{"compound": "bare tetragonal SrTiO3(001), TiO2-ended", "system": "ordered monolayer of the phosphonic acid C12H27O3P (R-PO(OH)2 → RPO3H* + H*, R = dodecyl, H* on a surface anion)", "method": "rev-vdW-DF2", "remark": "not checked against measurements; a small difference, which magnifies errors", "reaction energy per additional molecule as coverage goes from 2.20 to 3.30 nm⁻² (negative if favourable) [eV]": -4.5}